amorphous Si3N4 with 4.3 NH2 and 4.3 NH per nm², etch step (*N)SiF3 + HF(g) → *NH + SiF4(g) (HF breaking the last Si-N back bond; once the site has reacted with 2 HF; the site also has a dative bond to *NH2), at the Si that starts bonded to F at 1.61, F at 1.61, F at 1.63, N at 1.73 and N at 2.15 Å, whose 1.73 Å bond breaks, 1.16 nm² cell by rev-vdW-DF2//r2SCAN+rVV10 (remark: not checked against measurements; one patch of a glass that a learned potential made; one site of one small amorphous model; the surface is metastable, as it has a lower form) → adsorption energy before reaction (negative if bound) -0.85 eV
Rh (#225), constant hydrostatic P = 4 GPa, tension ∥ [111], other σij relaxed, σ and ε referenced to the state under P alone by DFT (r2SCAN) (remark: run without spin, though a magnetic state lies lower at the highest stress) → transverse strain (along [1-10], at 1% tensile strain) -0.2 %, transverse strain (along [1-10], at 2.5% tensile strain) -0.5 %, transverse strain (along [1-10], at 5% tensile strain) -0.9 %, transverse strain (along [1-10], at 7.5% tensile strain) -1.3 %